Formula, Symmetry, Case, Functional, Remark, Result
o-hafnium dioxide, Pca2₁, Si dopant on a Hf site, DD-RSH-CAM, this charge state isn't settled, "distance from the Si atom to its nearest neighbour, O (charge +4) 1.68 Å; displacement of the Si atom from the lattice site (charge +4) 0.73 Å; distance from the Si atom to its nearest neighbour, O (charge +2) 1.71 Å; displacement of the Si atom from the lattice site (charge +2) 0.37 Å; distance from the Si atom to its nearest neighbour, O (charge +1) 1.78 Å; displacement of the Si atom from the lattice site (charge +1) 0.43 Å"
2H-MoS2, P63/mmc, Ti on Mo's site, HSE06, not converged with the cell's size; less sure for a partly filled d or f shell; this method missed its lab check, transition level above valence band (0/-1) 0.24 eV; transition level below conduction band (0/-1) 1.21 eV
the aqueous equilibrium HSO3⁻ ⇌ SO3²⁻ + H⁺, -, "ligand, in any protonation state: sulfite", r2SCAN-D4/SMD//B3LYP-D4 with 12 explicit outer waters, the method's mean absolute error on like measurements is 2.0 log units, pKa at 25 °C 5.0
a-Ga₂O₃, -, "O atom (bonded to 3 Ga; 3.48 Å from the defect) at interstitial H (charge -1; as H on metal; nearest metals Ga at 1.6 Å, Ga at 2.5 Å, Ga at 2.6 Å, Ga at 2.8 Å and Ga at 3.7 Å)", LAK on r2SCAN geometries, such values missed their lab check; a learned potential made the glass; usually not the lowest form at this charge; includes a lasting rearrangement of the glass, quadrupole coupling C_Q of ¹⁷O 4.78 MHz
amorphous InGaZnO₄ surface with OH at an areal density of 6.9 nm⁻², -, "N atom (in C10H31N5Ta; bonded to 2 C and Ta, and to Ga of the surface) of reacted Ta(NMe2)5 (turned into C10H31N5Ta (with H from the slab, on Ga and O)), areal coverage of 0.86 per square nanometer", r2SCAN+rVV10, "one small patch, and a learned potential made the glass; the surface is metastable, as it has a lower form; other products may be lower", shortest bond length N-C 1.48 Å; longest bond length N-C 1.49 Å; bond length N-Ta 2.42 Å; bond length N-Ga (to the surface) 1.98 Å; height above the adsorbate-free surface's top heavy atom 1.0 Å
metallic rhodium, Fm3̄m, "random substitution of rhodium by silicon, concentration of 5.8 per 100 host sites", PBEsol, -, density of states at the Fermi level 1.2 states/(eV atom)
reaction Ni(iPr-amd)2* → Ni(CH3CH(CH2)NC(CH3)NCH(CH3)CH3)(iPr-amd)* + H* on Al/Ni-terminated NiAl(110) precovered with 7.3 CH3 per nm², -, "1.64 nm² cell, iPr-amd: N,N'-diisopropylacetamidinate", harmonic transition-state theory on r2SCAN+rVV10//rev-vdW-DF2, "the same calculation in rev-vdW-DF2 missed its lab check on clean surfaces' barriers; may be too fast, as any rise to the separated fragments isn't counted", "log10 of the forward rate constant in s⁻¹ (200 °C) -5.4; log10 of the forward rate constant in s⁻¹ (300 °C) -2.3; log10 of the forward rate constant in s⁻¹ (400 °C) -0.1; log10 of the reaction probability per collision from the gas (300 °C, if the layer doesn't block it) -11.2"
clean (0001) surface of ruthenium, -, "reaction Ru(tmm)(CO)3 → C7H5O3Ru* + H* (by C-H scission; Ru(tmm)(CO)3 = tricarbonyl(trimethylenemethane)ruthenium) at a full inhibitor layer of HCOOH (bound by HCOOH → CHO2* + ½ H2; 7.6 per nm²), less one molecule per cell,, lateral cell area: 1.57 nm²", r2SCAN+rVV10, "not checked against measurements; the inhibitors move aside, over an unknown barrier", reaction energy (from the separated reactants to the adsorbed products) 0.75 eV